Computed values

formula; symmetry; theory; result
Ca2LaSbO6; P21/c; r²SCAN; net moment 0.00 μB per atom
Bi3Au8Sr; R3m; r2SCAN+rVV10; energy of formation -0.21 eV per atom